Calculated properties

K2Tl3InBr6 (C2, No. 5), biaxially strained by +1.5% in the (001) plane, cell otherwise fixed / PBEsol / wavenumber of the lowest-lying optical phonon at the Brillouin zone centre (negative if imaginary) 25.90 cm-1 / mean high-frequency relative permittivity 4.298 / zero-frequency electronic refractive index (directional average) 2.073
MgGa2S2Te2 (C2) / rVV10 (remark: doubtful: it includes the strain energy of another functional's geometry) / E_f -0.7 eV atom⁻¹
Cd2ScBiO6 (R3) / PBEsol / m_e* 0.25 m_e
ordered ZnTe0.75Se0.25 (P-43m, No. 215) / PET-MAD-S 1.6 (machine-learned potential) / average volume per atom 27 Å³ per atom
V3MoW (Cmcm, No. 63) / PET-OMAD-S (machine-learned potential) / bulk modulus B_0 210 GPa
VRh2Ni (P4/mmm, No. 123), using the TiRh2Ni cell parameters / AM05 / calculated energy band gap 0.0 eV
ordered Rb0.5Li0.5F (Cmcm, No. 63) / PBEsol / calculated lowest direct band-gap energy E_dir 6.557 eV
LiSrCuCl6 (P312, No. 149) / SevenNet-0 (machine-learned potential) / bulk modulus B_0 30 GPa